| compound | space group | system | method | remark | result |
|---|---|---|---|---|---|
| Al3PAs2 | No. 44 | - | PBEsol | - | lowest zone-center optical phonon frequency (negative if imaginary) 92.02 cm-1; average electronic part of the relative permittivity 9.125; static refractive index n(0) averaged over directions 3.021 |
| Fe6ZnSn | No. 10 | - | MACE-MPA-0 (machine-learned potential) | - | lowest zone-center optical phonon frequency (negative if imaginary) -28.92 cm-1 |
| YRh2Si2 | No. 139 | at p = 4 GPa | r2SCAN | - | lowest zone-center optical phonon frequency (negative if imaginary) 144.1 cm-1 |
| Ag3Cu3Al2 | No. 6 | - | PET-OMat-S (machine-learned potential) | - | lowest zone-center optical phonon frequency (negative if imaginary) 68.12 cm-1 |
| ordered Ca0.5Sr0.5TiO3 | No. 225 | - | MACE-MPA-0+D3(BJ) (machine-learned potential) | - | lowest zone-center optical phonon frequency (negative if imaginary) -170.1 cm-1 |
| InBP2 | No. 115 | - | PET-OMat-S (machine-learned potential) | - | lowest zone-center optical phonon frequency (negative if imaginary) 112.5 cm-1 |
| ordered In0.5Ga0.5P0.5As0.5 | No. 156 | -2.4% equibiaxial strain in (0001) | GFN1-xTB (tight binding) | - | lowest zone-center optical phonon frequency (negative if imaginary) 33.87 cm-1 |
| hexagonal lanthanum(III) oxide | No. 164 | +1% [11-20] uniaxial strain | PBEsol | - | lowest zone-center optical phonon frequency (negative if imaginary) 103.7 cm-1 |
| ZB indium(III) phosphide | - | +2.4% shear, axes [110] and [001] | PET-MAD-S 1.6 (machine-learned potential) | - | lowest zone-center optical phonon frequency (negative if imaginary) 289.1 cm-1 |
| GaAlNP | No. 156 | -2% equibiaxial strain in (0001) | PET-OMat-S+D3(BJ) (machine-learned potential) | - | lowest zone-center optical phonon frequency (negative if imaginary) 63.56 cm-1 |
| Ga3Al3As5Sb | P3m1 | - | GFN1-xTB (tight binding) | - | lowest zone-center optical phonon frequency (negative if imaginary) 24.24 cm-1 |
| InAl2Sb3 | I-4m2 | on the lattice of GaAl2Sb3 | r2SCAN | - | lowest zone-center optical phonon frequency (negative if imaginary) 44.03 cm-1 |
| ordered CuIn0.5Ga0.5O2 | No. 164 | - | SevenNet-l3i5+D3(BJ) (machine-learned potential) | - | lowest zone-center optical phonon frequency (negative if imaginary) 44.61 cm-1 |
| anatase TiO2 | I41/amd | +2% uniaxial strain along [001] | LDA | - | lowest zone-center optical phonon frequency (negative if imaginary) 160.0 cm-1 |
| ordered Sr0.5Ca0.5RuO3 | No. 121 | - | SevenNet-0 (machine-learned potential) | - | lowest zone-center optical phonon frequency (negative if imaginary) -122.8 cm-1 |
| Nb3Co3Ge2Si | P-62m | - | PET-OMat-S (machine-learned potential) | - | lowest zone-center optical phonon frequency (negative if imaginary) 68.07 cm-1 |
| WC-type tantalum mononitride | - | +2.4% [0001] uniaxial strain | PBEsol | - | lowest zone-center optical phonon frequency (negative if imaginary) 508.2 cm-1 |
| PdNi3SiGe3 | Pm | - | MACE-MPA-0 (machine-learned potential) | - | lowest zone-center optical phonon frequency (negative if imaginary) 95.81 cm-1 |
| GaAlAsSb | R3m | -0.8% biaxial strain in the (0001) plane | MACE-MPA-0 (machine-learned potential) | - | lowest zone-center optical phonon frequency (negative if imaginary) 55.73 cm-1 |
| HfGeSi2O8 | No. 5 | - | MACE-MPA-0+D3(BJ) (machine-learned potential) | - | lowest zone-center optical phonon frequency (negative if imaginary) 60.08 cm-1 |
| Ag5PdSn2 | No. 25 | - | PBE | - | lowest zone-center optical phonon frequency (negative if imaginary) 47.37 cm-1 |
| hexagonal Ge2Sb2Te5 | P-3m1 | -0.8% biaxial strain in the (0001) plane | rVV10 | - | lowest zone-center optical phonon frequency (negative if imaginary) -49.67 cm-1 |
| Mg2TiGeO6 | No. 146 | - | MACE-MPA-0+D3(BJ) (machine-learned potential) | - | lowest zone-center optical phonon frequency (negative if imaginary) 186.5 cm-1 |
| ordered In0.5Ga0.5P0.5Sb0.5 | No. 160 | under biaxial strain of +1.5% in the (0001) plane, other dimensions fixed | PBEsol | - | lowest zone-center optical phonon frequency (negative if imaginary) 47.87 cm-1 |
| ordered HgBr0.5I0.5 | No. 107 | - | PBEsol | - | lowest zone-center optical phonon frequency (negative if imaginary) 26.35 cm-1; average electronic part of the relative permittivity 7.923; static refractive index n(0) averaged over directions 2.815; birefringence (n_e − n_o) 1.045 |
| FeCoNi2 | Cmmm | - | PET-OMat-S (machine-learned potential) | - | lowest zone-center optical phonon frequency (negative if imaginary) 120.8 cm-1 |
| rock-salt TiN | Fm-3m | +0.75% biaxial strain in the (001) plane | PET-OMat-S (machine-learned potential) | - | lowest zone-center optical phonon frequency (negative if imaginary) 466.3 cm-1 |
| GaSbP2 | No. 115 | in the GaAlP2 lattice | PBEsol | - | lowest zone-center optical phonon frequency (negative if imaginary) -94.59 cm-1 |
| CaCdF4 | No. 123 | +1.6% equibiaxial strain in (100) | PET-OMAD-S+D3(BJ) (machine-learned potential) | - | lowest zone-center optical phonon frequency (negative if imaginary) 105.3 cm-1 |
| W7Co | No. 12 | - | SevenNet-0 (machine-learned potential) | not the ground state | lowest zone-center optical phonon frequency (negative if imaginary) 49.66 cm-1 |
| NbSiC2 | No. 156 | - | PET-OMAD-S (machine-learned potential) | - | lowest zone-center optical phonon frequency (negative if imaginary) 45.82 cm-1 |
| SrGa2 | P6/mmm | - | r2SCAN | - | lowest zone-center optical phonon frequency (negative if imaginary) 82.18 cm-1 |